Relaxed structures from a DFT study of Pb on Si's site at the 90° Shockley partial in Si (Fd-3m)

They can include metastable forms and reference structures, such as a clean host or a free molecule. Learned potentials proposed many of the starting structures, and made any amorphous part.

The defect in the dipole's cell (PbSi575, charge -2), relaxed in r2SCAN:
576
Lattice="18.8433 -18.9121 -0.0004 21.0148 18.9121 -0.0003 0 0 15.3992" pbc="T T T"
Si 16.455 -12.993 0.045
Si 23.087 -12.988 0.043
Si 18.67 -12.204 0.038
Si 25.259 -12.154 0.036
Si 11.947 -9.818 0.032
Si 14.18 -9.028 -0.002
Si 9.707 -5.782 0.046
Si 30.713 5.999 0.043
Si 32.971 6.709 0.049
Si 26.257 9.064 0
Si 28.492 9.87 0.032
Si 15.17 12.168 0.035
Si 21.757 12.213 0.039
Si 17.346 12.994 0.043
Si 23.972 13.002 0.048
Si 21.015 -16.149 0.099
Si 16.558 -15.353 0.088
Si 7.475 -6.646 0.051
Si 9.699 -3.367 0.067
Si 31.78 -2.869 0.123
Si 5.069 -2.742 0.106
Si 35.364 2.748 0.104
Si 8.653 2.898 0.127
Pb 30.692 3.347 0.084
Si 4.347 3.572 0.099
Si 17.249 15.343 0.097
Si 23.874 15.361 0.091
Si 19.422 16.161 0.099
Si 37.953 -0.393 0.182
Si 2.487 0.405 0.187
Si 35.695 0.392 0.246
Si 4.742 -0.387 0.255
Si 31.337 -0.582 0.518
Si 9.098 0.619 0.528
Si 29.062 -0.595 1.444
Si 11.365 0.625 1.43
Si 15.748 -0.397 1.694
Si 24.654 0.405 1.709
Si 26.369 -5.916 1.846
Si 26.431 -3.576 1.808
Si 13.15 -3.472 1.824
Si 19.891 -3.542 1.83
Si 28.649 -2.883 1.788
Si 15.448 -2.741 1.82
Si 22.122 -2.734 1.82
Si 22.397 -0.386 1.765
Si 18.005 0.394 1.757
Si 18.288 2.741 1.817
Si 24.93 2.754 1.841
Si 11.782 2.908 1.784
Si 13.997 3.592 1.803
Si 20.52 3.552 1.83
Si 14.059 5.931 1.843
Si 15.293 -9.838 1.928
Si 21.947 -9.841 1.917
Si 28.522 -9.796 1.865
Si 17.524 -9.055 1.917
Si 24.143 -9.032 1.907
Si 30.738 -6.785 1.861
Si 17.555 -6.692 1.875
Si 24.162 -6.687 1.867
Si 13.085 -5.85 1.879
Si 19.785 -5.9 1.868
Si 27.212 3.484 1.852
Si 20.635 5.91 1.868
Si 27.335 5.868 1.878
Si 16.265 6.7 1.865
Si 22.865 6.704 1.878
Si 9.691 6.8 1.86
Si 16.285 9.045 1.906
Si 22.902 9.067 1.918
Si 11.907 9.81 1.865
Si 18.482 9.851 1.918
Si 25.133 9.853 1.93
Si 17.703 -16.142 2.021
Si 19.898 -15.348 2.015
Si 13.091 -13.015 1.982
Si 19.789 -12.992 1.968
Si 15.318 -12.21 1.965
Si 21.986 -12.195 1.961
Si 10.813 -9.015 1.96
Si 10.828 -6.614 1.961
Si 32.917 -5.978 1.965
Si 6.32 -5.878 1.982
Si 32.858 -3.646 2.036
Si 6.248 -3.506 2.019
Si 34.999 -2.777 2.035
Si 8.47 -2.644 2.028
Si 5.444 2.772 2.034
Si 34.234 3.523 2.045
Si 7.573 3.663 2.039
Si 7.511 5.995 1.967
Si 29.582 6.68 1.981
Si 29.599 9.07 1.976
Si 18.445 12.205 1.963
Si 25.11 12.223 1.968
Si 20.642 13.004 1.97
Si 20.538 15.359 2.017
Si 22.735 16.154 2.024
Si 1.417 -0.397 2.106
Si 39.023 0.409 2.103
Si 34.649 -0.435 2.2
Si 5.81 0.425 2.204
Si 32.08 2.583 2.201
Si 8.091 -0.307 2.388
Si 32.372 0.254 2.416
Si 12.382 -0.305 3.425
Si 28.036 0.315 3.435
Si 25.74 -0.391 3.608
Si 14.673 0.402 3.595
Si 29.644 -3.746 3.738
Si 23.195 -3.526 3.747
Si 25.417 -2.734 3.725
Si 12.028 -2.645 3.742
Si 19.077 -0.4 3.69
Si 21.323 0.412 3.695
Si 15.004 2.746 3.72
Si 28.395 2.656 3.74
Si 17.224 3.536 3.745
Si 10.78 3.757 3.734
Si 18.639 -9.84 3.847
Si 25.226 -9.821 3.836
Si 14.166 -9.048 3.849
Si 20.853 -9.045 3.837
Si 27.423 -9.047 3.793
Si 14.195 -6.669 3.808
Si 20.881 -6.687 3.797
Si 27.422 -6.728 3.775
Si 29.641 -6.051 3.775
Si 16.448 -5.902 3.795
Si 23.094 -5.882 3.787
Si 16.548 -3.541 3.751
Si 18.804 -2.751 3.75
Si 21.592 2.76 3.759
Si 23.843 3.553 3.767
Si 17.33 5.893 3.786
Si 23.97 5.915 3.799
Si 10.784 6.063 3.773
Si 13.004 6.739 3.772
Si 19.544 6.699 3.798
Si 26.225 6.681 3.81
Si 13.005 9.06 3.792
Si 19.576 9.056 3.838
Si 15.202 9.834 3.835
Si 21.789 9.853 3.848
Si 21.014 -16.15 3.949
Si 16.461 -12.987 3.896
Si 23.086 -12.989 3.892
Si 18.674 -12.199 3.888
Si 25.259 -12.155 3.885
Si 11.929 -9.847 3.882
Si 7.473 -6.636 3.908
Si 9.706 -5.78 3.898
Si 9.699 -3.366 3.917
Si 4.346 3.571 3.948
Si 30.721 5.796 3.893
Si 32.95 6.666 3.902
Si 26.256 9.063 3.852
Si 28.487 9.885 3.895
Si 15.17 12.168 3.884
Si 21.757 12.213 3.89
Si 17.346 12.996 3.896
Si 23.971 13.002 3.898
Si 23.874 15.361 3.941
Si 16.586 -15.346 3.951
Si 31.777 -2.903 3.983
Si 5.069 -2.743 3.957
Si 37.958 -0.393 4.036
Si 2.488 0.405 4.036
Si 35.4 2.759 3.972
Si 8.653 2.899 3.976
Si 30.734 3.375 3.955
Si 17.248 15.346 3.953
Si 19.423 16.161 3.951
Si 4.742 -0.387 4.104
Si 35.705 0.398 4.1
Si 31.326 -0.632 4.387
Si 9.097 0.62 4.378
Si 29.055 -0.611 5.295
Si 11.364 0.625 5.28
Si 15.745 -0.4 5.544
Si 28.641 -2.894 5.638
Si 22.406 -0.38 5.61
Si 18.003 0.393 5.609
Si 24.664 0.409 5.555
Si 11.78 2.908 5.634
Si 28.522 -9.796 5.715
Si 30.738 -6.785 5.711
Si 17.556 -6.692 5.725
Si 24.161 -6.689 5.716
Si 13.082 -5.856 5.729
Si 19.787 -5.898 5.716
Si 26.367 -5.92 5.696
Si 26.427 -3.581 5.658
Si 13.148 -3.476 5.675
Si 19.895 -3.539 5.678
Si 15.444 -2.744 5.67
Si 22.129 -2.73 5.668
Si 18.285 2.742 5.67
Si 24.967 2.752 5.673
Si 27.272 3.483 5.673
Si 13.995 3.593 5.652
Si 20.513 3.552 5.686
Si 14.058 5.931 5.693
Si 20.635 5.91 5.719
Si 27.339 5.864 5.728
Si 16.264 6.701 5.715
Si 22.867 6.706 5.729
Si 9.691 6.8 5.71
Si 11.907 9.81 5.716
Si 13.092 -13.021 5.831
Si 19.791 -12.991 5.819
Si 15.319 -12.211 5.815
Si 21.987 -12.194 5.811
Si 15.293 -9.84 5.778
Si 21.947 -9.841 5.767
Si 17.523 -9.055 5.766
Si 10.813 -9.024 5.808
Si 24.143 -9.033 5.757
Si 10.827 -6.62 5.809
Si 32.921 -5.988 5.818
Si 6.318 -5.873 5.836
Si 7.512 5.995 5.816
Si 29.596 6.63 5.806
Si 16.285 9.045 5.756
Si 29.608 9.037 5.808
Si 22.901 9.067 5.769
Si 18.481 9.852 5.768
Si 25.132 9.852 5.781
Si 18.444 12.205 5.814
Si 25.109 12.223 5.818
Si 20.641 13.004 5.82
Si 17.716 -16.141 5.879
Si 19.908 -15.346 5.87
Si 32.861 -3.659 5.892
Si 6.247 -3.503 5.871
Si 34.988 -2.759 5.883
Si 8.469 -2.643 5.878
Si 31.958 2.655 5.897
Si 5.446 2.773 5.883
Si 34.184 3.518 5.867
Si 7.575 3.663 5.888
Si 20.538 15.36 5.867
Si 22.735 16.154 5.874
Si 1.421 -0.397 5.957
Si 34.626 -0.409 6.045
Si 39.029 0.41 5.954
Si 5.81 0.425 6.053
Si 8.09 -0.306 6.238
Si 32.341 0.313 6.234
Si 12.38 -0.306 7.273
Si 28.036 0.312 7.291
Si 14.67 0.403 7.444
Si 19.081 -0.403 7.539
Si 25.744 -0.387 7.456
Si 21.331 0.411 7.54
Si 27.424 -9.045 7.643
Si 20.881 -6.687 7.646
Si 27.424 -6.725 7.625
Si 29.644 -6.047 7.625
Si 16.447 -5.904 7.644
Si 23.095 -5.88 7.636
Si 29.647 -3.742 7.588
Si 16.548 -3.543 7.6
Si 23.196 -3.523 7.597
Si 18.806 -2.751 7.599
Si 25.419 -2.733 7.575
Si 12.026 -2.647 7.591
Si 14.999 2.746 7.57
Si 28.391 2.654 7.594
Si 21.611 2.761 7.6
Si 17.218 3.538 7.594
Si 23.869 3.552 7.604
Si 10.779 3.757 7.584
Si 17.329 5.894 7.635
Si 23.975 5.913 7.647
Si 10.784 6.062 7.623
Si 13.004 6.738 7.622
Si 19.542 6.7 7.647
Si 13.005 9.058 7.642
Si 16.459 -12.99 7.745
Si 23.088 -12.987 7.743
Si 18.674 -12.201 7.737
Si 25.26 -12.154 7.735
Si 11.927 -9.852 7.732
Si 18.638 -9.841 7.696
Si 25.227 -9.82 7.686
Si 14.166 -9.05 7.698
Si 20.852 -9.045 7.687
Si 14.196 -6.67 7.658
Si 9.706 -5.784 7.746
Si 30.716 5.796 7.744
Si 26.229 6.679 7.66
Si 32.947 6.661 7.749
Si 19.575 9.057 7.688
Si 26.258 9.06 7.7
Si 15.204 9.83 7.687
Si 21.788 9.855 7.697
Si 28.495 9.862 7.732
Si 15.172 12.162 7.737
Si 21.756 12.214 7.739
Si 17.344 13.001 7.743
Si 23.971 13.003 7.747
Si 21.026 -16.148 7.799
Si 16.562 -15.349 7.787
Si 7.476 -6.651 7.751
Si 9.699 -3.368 7.766
Si 31.778 -2.887 7.824
Si 5.068 -2.738 7.806
Si 35.365 2.758 7.803
Si 8.652 2.898 7.827
Si 30.725 3.378 7.767
Si 4.354 3.573 7.799
Si 17.243 15.354 7.798
Si 23.875 15.362 7.79
Si 19.42 16.163 7.799
Si 37.953 -0.391 7.881
Si 2.491 0.407 7.887
Si 35.698 0.402 7.945
Si 4.744 -0.385 7.955
Si 31.332 -0.607 8.222
Si 9.098 0.62 8.228
Si 29.064 -0.605 9.149
Si 11.364 0.625 9.13
Si 15.747 -0.398 9.392
Si 24.666 0.408 9.402
Si 26.368 -5.917 9.545
Si 26.429 -3.577 9.507
Si 13.149 -3.475 9.523
Si 19.894 -3.541 9.528
Si 28.645 -2.891 9.489
Si 15.446 -2.742 9.518
Si 22.126 -2.732 9.518
Si 22.405 -0.384 9.46
Si 18.002 0.393 9.454
Si 18.283 2.741 9.513
Si 24.97 2.754 9.522
Si 11.781 2.908 9.484
Si 27.271 3.483 9.528
Si 13.995 3.593 9.504
Si 20.514 3.552 9.522
Si 14.058 5.932 9.543
Si 15.292 -9.841 9.628
Si 21.948 -9.84 9.616
Si 28.523 -9.796 9.565
Si 17.523 -9.056 9.616
Si 24.143 -9.032 9.606
Si 30.738 -6.786 9.561
Si 17.555 -6.693 9.574
Si 24.162 -6.687 9.566
Si 13.083 -5.854 9.578
Si 19.786 -5.9 9.567
Si 20.635 5.91 9.566
Si 27.34 5.864 9.582
Si 16.264 6.7 9.566
Si 22.866 6.706 9.574
Si 9.691 6.8 9.56
Si 16.285 9.044 9.608
Si 22.901 9.068 9.616
Si 11.907 9.81 9.565
Si 18.481 9.852 9.617
Si 25.132 9.853 9.628
Si 17.716 -16.141 9.712
Si 19.908 -15.346 9.711
Si 13.092 -13.021 9.678
Si 19.791 -12.991 9.668
Si 15.318 -12.212 9.664
Si 21.987 -12.194 9.661
Si 10.813 -9.023 9.657
Si 10.827 -6.619 9.659
Si 32.919 -5.984 9.665
Si 6.318 -5.873 9.676
Si 32.858 -3.654 9.734
Si 6.247 -3.503 9.716
Si 34.987 -2.758 9.733
Si 8.47 -2.643 9.727
Si 31.958 2.652 9.702
Si 5.447 2.773 9.736
Si 34.183 3.518 9.715
Si 7.574 3.664 9.74
Si 7.512 5.995 9.667
Si 29.598 6.63 9.66
Si 29.61 9.037 9.657
Si 18.444 12.206 9.66
Si 25.109 12.223 9.666
Si 20.641 13.005 9.67
Si 20.538 15.36 9.715
Si 22.735 16.154 9.722
Si 1.419 -0.397 9.804
Si 39.027 0.41 9.8
Si 34.628 -0.408 9.892
Si 5.811 0.426 9.905
Si 8.091 -0.306 10.088
Si 32.345 0.316 10.08
Si 12.382 -0.305 11.124
Si 28.034 0.311 11.136
Si 25.739 -0.392 11.307
Si 14.673 0.402 11.293
Si 29.643 -3.75 11.437
Si 16.548 -3.541 11.449
Si 23.195 -3.526 11.446
Si 18.804 -2.751 11.447
Si 25.416 -2.735 11.425
Si 12.028 -2.645 11.44
Si 19.076 -0.4 11.385
Si 21.322 0.412 11.387
Si 15.004 2.746 11.419
Si 28.393 2.653 11.445
Si 21.591 2.761 11.442
Si 17.224 3.536 11.444
Si 23.842 3.554 11.436
Si 10.78 3.757 11.435
Si 18.639 -9.84 11.545
Si 25.225 -9.822 11.536
Si 14.166 -9.048 11.548
Si 20.852 -9.045 11.536
Si 27.422 -9.048 11.492
Si 14.195 -6.669 11.507
Si 20.881 -6.688 11.495
Si 27.422 -6.729 11.474
Si 29.641 -6.053 11.475
Si 16.448 -5.902 11.494
Si 23.094 -5.882 11.486
Si 17.33 5.892 11.486
Si 23.97 5.916 11.494
Si 10.785 6.063 11.474
Si 13.004 6.739 11.473
Si 19.544 6.699 11.496
Si 26.224 6.682 11.508
Si 13.005 9.06 11.493
Si 19.576 9.056 11.536
Si 26.256 9.064 11.548
Si 15.202 9.834 11.537
Si 21.789 9.853 11.547
Si 21.014 -16.15 11.649
Si 16.585 -15.347 11.625
Si 16.461 -12.988 11.594
Si 23.086 -12.989 11.593
Si 18.674 -12.199 11.587
Si 25.259 -12.156 11.585
Si 11.929 -9.847 11.581
Si 7.474 -6.636 11.594
Si 9.707 -5.78 11.594
Si 9.699 -3.366 11.615
Si 35.398 2.761 11.636
Si 30.735 3.372 11.578
Si 4.346 3.571 11.649
Si 30.721 5.794 11.597
Si 32.95 6.665 11.596
Si 28.488 9.884 11.569
Si 15.17 12.168 11.586
Si 21.757 12.213 11.588
Si 17.345 12.997 11.591
Si 23.971 13.002 11.597
Si 17.248 15.348 11.642
Si 23.874 15.362 11.64
Si 19.423 16.161 11.647
Si 31.772 -2.895 11.668
Si 5.07 -2.743 11.655
Si 37.956 -0.393 11.729
Si 2.487 0.405 11.736
Si 8.653 2.899 11.678
Si 4.742 -0.387 11.804
Si 35.705 0.402 11.791
Si 31.323 -0.619 12.058
Si 9.098 0.62 12.078
Si 29.052 -0.612 12.996
Si 11.365 0.624 12.98
Si 15.747 -0.399 13.242
Si 24.65 0.405 13.249
Si 28.641 -2.896 13.337
Si 22.397 -0.381 13.305
Si 18.006 0.394 13.306
Si 11.782 2.907 13.334
Si 27.208 3.488 13.341
Si 28.522 -9.795 13.415
Si 30.738 -6.784 13.412
Si 17.556 -6.691 13.424
Si 24.16 -6.691 13.416
Si 13.084 -5.851 13.427
Si 19.786 -5.898 13.415
Si 26.366 -5.922 13.395
Si 26.425 -3.583 13.358
Si 13.15 -3.473 13.373
Si 19.892 -3.54 13.376
Si 15.446 -2.742 13.368
Si 22.124 -2.732 13.366
Si 32.073 2.584 13.409
Si 18.289 2.742 13.366
Si 24.926 2.754 13.352
Si 13.997 3.592 13.352
Si 20.519 3.552 13.378
Si 14.059 5.931 13.393
Si 20.635 5.91 13.417
Si 27.333 5.869 13.43
Si 16.265 6.7 13.415
Si 22.866 6.705 13.425
Si 9.691 6.8 13.41
Si 11.907 9.811 13.416
Si 13.091 -13.016 13.527
Si 19.788 -12.993 13.518
Si 15.319 -12.209 13.514
Si 21.985 -12.196 13.511
Si 15.295 -9.837 13.477
Si 21.945 -9.842 13.467
Si 17.524 -9.054 13.465
Si 10.814 -9.016 13.505
Si 24.141 -9.034 13.456
Si 10.828 -6.615 13.507
Si 32.918 -5.977 13.516
Si 6.32 -5.877 13.53
Si 34.227 3.523 13.54
Si 7.512 5.995 13.517
Si 29.581 6.678 13.483
Si 16.285 9.044 13.456
Si 22.902 9.067 13.467
Si 29.599 9.068 13.49
Si 18.482 9.851 13.466
Si 25.132 9.853 13.478
Si 18.445 12.204 13.51
Si 25.11 12.224 13.516
Si 20.642 13.004 13.519
Si 17.703 -16.142 13.569
Si 19.898 -15.349 13.566
Si 32.858 -3.645 13.585
Si 6.248 -3.506 13.568
Si 34.998 -2.772 13.578
Si 8.47 -2.644 13.577
Si 5.444 2.772 13.584
Si 7.573 3.663 13.589
Si 20.538 15.36 13.565
Si 22.735 16.154 13.572
Si 1.417 -0.397 13.655
Si 34.646 -0.428 13.734
Si 39.024 0.409 13.651
Si 5.809 0.425 13.753
Si 8.09 -0.306 13.937
Si 32.373 0.282 13.902
Si 12.382 -0.305 14.973
Si 27.971 0.255 14.988
Si 14.673 0.403 15.144
Si 19.081 -0.401 15.239
Si 25.698 -0.422 15.157
Si 21.329 0.412 15.24
Si 27.424 -9.043 15.342
Si 20.875 -6.693 15.346
Si 27.425 -6.722 15.324
Si 29.645 -6.042 15.325
Si 16.454 -5.896 15.344
Si 23.087 -5.891 15.336
Si 29.652 -3.735 15.288
Si 16.551 -3.537 15.299
Si 23.18 -3.538 15.297
Si 25.397 -2.758 15.275
Si 18.808 -2.748 15.299
Si 12.028 -2.646 15.29
Si 28.151 2.582 15.282
Si 15.004 2.746 15.27
Si 21.604 2.762 15.299
Si 17.225 3.537 15.294
Si 23.858 3.553 15.303
Si 10.78 3.757 15.284
Si 17.331 5.893 15.335
Si 23.97 5.914 15.347
Si 10.784 6.062 15.323
Si 13.004 6.738 15.322
Si 19.544 6.699 15.347
Si 13.005 9.058 15.342
Si 18.635 -9.844 15.396
Si 25.227 -9.819 15.386
Si 20.848 -9.05 15.386
Si 14.204 -6.655 15.357
Si 26.222 6.684 15.359
Si 19.576 9.057 15.387
Si 15.202 9.834 15.386
Si 21.79 9.853 15.397
